* PbCdSnTe3 [Imm2], (010) face, 6.3 Å film: HSE06 hybrid DFT (remark: doubtful: it includes the strain energy of another functional's geometry) surface formation energy 0.09 J/m^2
* La2YSb2 [P4/mbm], neutral C_i, 30-atom cell, from the pure elements: optB88-vdW (remark: doubtful: it includes the strain energy of another functional's geometry) formation energy -0.76 eV
* BaH4O2Br2 [C2/c], (001) face, 15.2 Å film: HSE12s ionisation energy 7.32 eV
* Ta4MoSe10 [Cm]: rVV10 DOS within ~0.4 eV of E_F 0.571 states/eV per atom
* Hf2CrSi2 [P4/mbm], (100) face, 16.0 Å film: DFT (PBEsol) surface formation energy 2.64 J/m^2
* Ir2NiCu2Al3 [Cmm2], neutral N_i, 32-atom cell: r2SCAN meta-GGA DOS within ~0.4 eV of E_F 0.464 states/eV per atom
* YIr2P2 [P4/nmm]: DFT-LDA theoretical bandgap 0.00 eV
* Zr5V2C2N5 [P1], neutral v_N (site 3 of 5), 28-atom cell, from the pure elements: r2SCAN meta-GGA (remark: doubtful: the cells may differ in a second way, such as a distortion that only some of them made, so their differences needn't come from the stated change) formation energy 3.56 eV
* Cs4RuO4 [I4/m], (001) surface, 11.8 Å film: BEEF-vdW (remark: not the ground state; doubtful: the result may have an error that comes from the set-up or the analysis) theoretical bandgap 0.26 eV
* Ag3AsS4 [Pmn21], Te substituting for S (site 1 of 3), 1 in 16: MACE-MPA-0 (machine-learned potential) substitutional energy 0.34 eV
* Pt3Pd3Ge2Si [P-6], Ga_Si, 16.7% Ga: DFT (PBEsol) DOS within ~0.4 eV of E_F 0.225 states/eV per atom
* M-fergusonite LuNbO4, Br_O (4-fold site), 1 in 16: DFT (PBEsol) net μ_spin per cell 1 Bohr magnetons, largest on-site spin moment 0.308 Bohr magnetons